Calculated properties

According to r²SCAN on HSE06 geometries, a W substitutional on Al in AlN (charge -1, spin 2, about Cs symmetry, nucleus: W with 4 N at 2.03 to 2.17 Å, part of the defect and with the most spin) (remark: transition-metal guests' couplings missed their lab check; sensitive to the k-mesh; the orbital term is left out, and may be large; the isotropic part lacks core polarization; in a test radical the isotropic part was over 25% off the all-electron value) has a ¹⁸³W anisotropic HFCC (A∥ − A_iso)/2 of -10.1 MHz.

At the r²SCAN on HSE06 geometries level, La on Hf's site next to W on Hf's site in HfZrO4 (Pc) (polar orthorhombic phase, Hf and Zr in alternate (001) planes, charge -1, spin 1, about C1 symmetry, nucleus: W with 7 O at 2.02 to 2.19 Å, part of the defect and with the most spin) (remark: transition-metal guests' couplings missed their lab check; the orbital term is left out, and may be large; the isotropic part lacks core polarization; in a test radical the isotropic part was over 25% off the all-electron value) shows a ¹⁸³W anisotropic HFCC (A∥ − A_iso)/2 of 6.89 MHz.